First-principles data

At the r²SCAN level, the (111) surface of Na5YO4 (space group Pbca) shows a surface energy per unit area of 0.60 J/m².

According to r²SCAN+U, cubic NaGdCu6O8 (space group Pm-3) has a calculated density of 6.68 g/cc.

At the a calculation of effective masses (r²SCAN on HSE06's structure, without spin-orbit coupling) level, trigonal Li2Ti4O9 (space group P-3c1) shows an energy separation between the CBM and the opposite-spin conduction band edge of 0.00 eV, an energy separation to the next conduction band at the CBM of 0.15 eV, a minimum splitting between the top two valence bands near the VBM of 0.00 eV, a hole effective mass in the lightest direction of 3.48 m_e, a largest principal effective mass of holes of 6.39 m_e and an absolute VBM offset between spin channels of 0.00 eV.

According to r²SCAN, RaVS3 (space group Cmc21) (remark: the magnetic order is undecided) has a maximum magnetic moment on an individual atom of 0.91 Bohr magnetons, a volume magnetization μ_0M of 0.10 T and an energetic preference for ferromagnetism over the lowest-lying alternative ordering of 0.0 meV per magnetic atom.

At the r²SCAN level, orthorhombic Ag2AsSe3(100) surface (space group Imm2) shows a surface energy per unit area of 0.23 J/m².

According to r²SCAN+rVV10, from the optical spectrum, orthorhombic MoRuBe (space group Ima2) has a free-carrier plasma energy of 4.16 eV.

According to Ziman's formula (on r²SCAN's electron-phonon coupling, with PBEsol's spin-orbit correction), BiCuSe (space group Pmn21) has a temperature coefficient of the phonon-limited resistivity at 300 K (r2SCAN, with any spin-orbit correction) of 0.340 % per K.

At the r²SCAN level, LiSc4O5 (space group I4/m) shows a volume of 10.5 A^3/atom.

At the r²SCAN level, hexagonal NbCrSi(11-21) surface (space group P-62m) shows a surface energy per unit area of 2.19 J/m².

According to r²SCAN with the gap of HSE06, with independent particles, trigonal CaSnTeO6 (space group P312) has a k_film(633 nm) of 0.00 and a n_film(633 nm) of 1.83.

At the G₀W₀@r²SCAN, before the exciton level, tetragonal MgGa2GeN4 (space group I-42m) shows a calculated G0W0 band gap without excitonic effects of 3.79 eV.

According to r²SCAN, orthorhombic NiRhB(110) surface (space group Pnma) (spin polarisation off) has a surface energy per unit area of 2.39 J/m².

At the r²SCAN+rVV10 level, the (100) surface of Sc3PbO (space group Pm-3m) shows a surface energy per unit area of 1.09 J/m².

At the r²SCAN+rVV10 level, MgBeSe2 (space group I-42d) shows a bulk elastic modulus of 64 GPa.

According to r²SCAN, LaMg3Si8 (space group P-4m2) has a N(E_F) of 0.285 per eV per atom.

At the PBEsol level, Zr4CuGe (space group I422) shows a resistivity of a square wire of width 8 nm at 300 K of 63.9 uOhm cm.

According to AMSET without the carriers' screening of phonons (r²SCAN's bands fitted to HSE06's, with spin-orbit coupling), rock-salt MgSe (space group Fm-3m) has a μ_h (AMSET, 600 K) of 5 cm²/Vs, an AMSET power factor S²σ at optimal hole doping at 600 K of 9.0 μW/(cm K²), an AMSET-predicted Seebeck coefficient α at n_h = 10¹⁹ cm⁻³ and T = 600 K of 448 μV K⁻¹, a maximum p-type thermoelectric figure of merit at 600 K (assumed κ_L) of 0.35, a hole mobility μ_h at 600 K along the second-highest-mobility axis (AMSET) of 5 cm²/Vs and a polar optical phonon scattering rate of holes in the pure crystal at 600 K of 326.6 per ps.

At the AMSET without the carriers' screening of phonons (r²SCAN's bands fitted to HSE06's, with spin-orbit coupling) level, BeGeAsP (space group Cc) shows a fraction of electron scattering due to polar phonons in the pure crystal at 600 K of 92 %, a ratio of the maximum n-type power factor along the best axis to the worst-axis power factor at the same carrier concentration (AMSET, 600 K) of 2.0, an AMSET power factor at 600 K and optimal electron doping along the most favourable axis of 42.5 μW/(cm K²), a σ (AMSET, n_e = 10¹⁹ cm⁻³, T = 600 K) of 167 S/cm and a μ_e (n = 10¹⁹ cm⁻³, 600 K, AMSET) of 104 cm²/Vs.

According to r²SCAN0, CdAl2O4 (space group R-3) (remark: without LO-TO splitting) has a maximum zone-center phonon frequency (no LO-TO splitting) of 928 cm-1.

At the r²SCANh level, monoclinic RbTaS5 (space group P2_1/c) shows a volume of 25.2 A^3/atom.

According to r²SCAN, trigonal Ti6ON2 (space group P-31m) has a volume of 12.2 A^3/atom.

At the r²SCAN level, tetragonal La3Si6N11 (space group P4bm) shows a magnetic moment of 0.00 Bohr magnetons per atom.

According to r²SCAN with the gap of HSE06, with independent particles, orthorhombic WSbAsO6 (space group Amm2) has a k_film(248 nm) of 0.38 and a n_film(248 nm) of 2.80.

At the r²SCAN level, Na3Pd2O4 (space group Cmcm) shows a volume of 14.1 A^3/atom.

At the r²SCAN+U level, trigonal MnNbCl6 (space group P-31c) (remark: the magnetic order is undecided) shows a magnetic moment of 0.75 Bohr magnetons per atom.

According to derived from AMSET without the carriers' screening of phonons (r²SCAN's bands fitted to HSE06's, with spin-orbit coupling), and from the phonons' Boltzmann equation (r²SCAN+rVV10), Cu2CdGeTeS3 (space group Cm) has a ZT_max (p-type, T = 600 K, κ_ph scaled from 300 K) of 0.577.

According to r²SCAN, tetragonal NdCu2Si2 (space group I4/mmm) has a bulk elastic modulus of 120 GPa.

According to r²SCAN, cubic perovskite SrZrO3(210) surface has a surface energy per unit area of 1.34 J/m².

According to r²SCAN, hexagonal TiRu6P4(11-21) surface (space group P-6m2) has a surface energy per unit area of 2.06 J/m².

At the PBEsol+U, on the structure from r²SCAN+rVV10 level, orthorhombic Cs2MnSnTe4 (space group Fddd) shows an ε_inf of 6.75.

According to r²SCAN+D4, rhombohedral ZrBr(0001) surface (space group R-3m) has a surface energy per unit area of 0.10 J/m².

At the r²SCAN+rVV10 level, wurtz-kesterite Li2ZnSnS4(010) surface shows an ionisation energy of 6.49 eV.